First-principles data

alpha-Al₂O₃, Pb_Al defect, in its lowest form at each charge by DFT (r2SCAN) (remark: not checked against measurements) => lowest principal value of the elastic dipole (positive if it expands the crystal) (charge +1, Fermi level at the valence band top) 19.7 eV, middle principal value of the elastic dipole (positive if it expands the crystal) (charge +1, Fermi level at the valence band top) 19.7 eV, highest principal value of the elastic dipole (positive if it expands the crystal) (charge +1, Fermi level at the valence band top) 22.8 eV
zinc-blende GaAs (F-43m), Ga on As's site next to Zn on Ga's site, in its lowest form at each charge by DD-r2SCAN => lowest principal value of the elastic dipole (positive if it expands the crystal) (charge -1, Fermi level at the valence band top) -3.4 eV, middle principal value of the elastic dipole (positive if it expands the crystal) (charge -1, Fermi level at the valence band top) 6.2 eV, highest principal value of the elastic dipole (positive if it expands the crystal) (charge -1, Fermi level at the valence band top) 6.2 eV
zinc-blende GaP (F-43m), N on P's site next to Si on Ga's site, in its lowest form at each charge by DFT (r2SCAN) (remark: not checked against measurements) => lowest principal value of the elastic dipole (positive if it expands the crystal) (charge -1, Fermi level at the valence band top) -19.4 eV, middle principal value of the elastic dipole (positive if it expands the crystal) (charge -1, Fermi level at the valence band top) -14.2 eV, highest principal value of the elastic dipole (positive if it expands the crystal) (charge -1, Fermi level at the valence band top) 2.5 eV
β-Ga₂O₃ (#12), Zr_Ga-Be_Ga pair, in its lowest form at each charge by DD-r2SCAN (remark: the supercell may bias an open shell's anisotropy; not checked against measurements) => lowest principal value of the elastic dipole (positive if it expands the crystal) (charge +1, Fermi level at the valence band top) 1.4 eV, middle principal value of the elastic dipole (positive if it expands the crystal) (charge +1, Fermi level at the valence band top) 2.1 eV, highest principal value of the elastic dipole (positive if it expands the crystal) (charge +1, Fermi level at the valence band top) 5.9 eV
monoclinic ZrO2 (P21/c), Ga on Zr's site next to Ge on Zr's site, in its lowest form at each charge by DD-r2SCAN (remark: not checked against measurements) => lowest principal value of the elastic dipole (positive if it expands the crystal) (charge -3, Fermi level at the valence band top) 0.1 eV, middle principal value of the elastic dipole (positive if it expands the crystal) (charge -3, Fermi level at the valence band top) 10.3 eV, highest principal value of the elastic dipole (positive if it expands the crystal) (charge -3, Fermi level at the valence band top) 18.9 eV
alpha-quartz SiO₂, S_O-P_Si pair, in its lowest form at each charge by DD-r2SCAN (remark: not checked against measurements) => lowest principal value of the elastic dipole (positive if it expands the crystal) (charge +1, Fermi level at the valence band top) -2.3 eV, middle principal value of the elastic dipole (positive if it expands the crystal) (charge +1, Fermi level at the valence band top) 1.1 eV, highest principal value of the elastic dipole (positive if it expands the crystal) (charge +1, Fermi level at the valence band top) 7.2 eV
m-HfO₂, Si_Hf-Mg_Hf pair, in its lowest form at each charge by DD-r2SCAN (remark: not checked against measurements) => lowest principal value of the elastic dipole (positive if it expands the crystal) (charge -2, Fermi level at the valence band top) -10.5 eV, middle principal value of the elastic dipole (positive if it expands the crystal) (charge -2, Fermi level at the valence band top) 1.7 eV, highest principal value of the elastic dipole (positive if it expands the crystal) (charge -2, Fermi level at the valence band top) 9.8 eV
4H-SiC, P_Si-Mg_Si pair, in its lowest form at each charge by DD-r2SCAN (remark: not checked against measurements) => lowest principal value of the elastic dipole (positive if it expands the crystal) (charge +1, Fermi level at the valence band top) 3.0 eV, middle principal value of the elastic dipole (positive if it expands the crystal) (charge +1, Fermi level at the valence band top) 6.3 eV, highest principal value of the elastic dipole (positive if it expands the crystal) (charge +1, Fermi level at the valence band top) 11.4 eV
CaF2 (Fm-3m), vacancy of Ca next to interstitial F, in its lowest form at each charge by DD-r2SCAN (remark: the supercell may bias an open shell's anisotropy; not checked against measurements) => lowest principal value of the elastic dipole (positive if it expands the crystal) (charge 0) 3.0 eV, middle principal value of the elastic dipole (positive if it expands the crystal) (charge 0) 7.8 eV, highest principal value of the elastic dipole (positive if it expands the crystal) (charge 0) 8.8 eV
A-La₂O₃, Hf_La-Al_La pair, in its lowest form at each charge by DFT (r2SCAN) (remark: not checked against measurements) => lowest principal value of the elastic dipole (positive if it expands the crystal) (charge -1, Fermi level at the valence band top) -14.5 eV, middle principal value of the elastic dipole (positive if it expands the crystal) (charge -1, Fermi level at the valence band top) -8.1 eV, highest principal value of the elastic dipole (positive if it expands the crystal) (charge -1, Fermi level at the valence band top) -2.0 eV
rutile GeO₂, Rh_Ge defect, in its lowest form at each charge by hybrid DFT (HSE06) (remark: not checked against measurements) => lowest principal value of the elastic dipole (positive if it expands the crystal) (charge -1, Fermi level at the valence band top) 4.8 eV, middle principal value of the elastic dipole (positive if it expands the crystal) (charge -1, Fermi level at the valence band top) 9.2 eV, highest principal value of the elastic dipole (positive if it expands the crystal) (charge -1, Fermi level at the valence band top) 12.7 eV